Calculations on Mg3HgSe4 (P-43m, No. 215) with DFT-LDA yield a formation enthalpy of -0.98 eV per atom.
With MACE-MPA-0 (machine-learned potential), we obtain for RuRhAgTi (F-43m) an incompressibility of 163 GPa.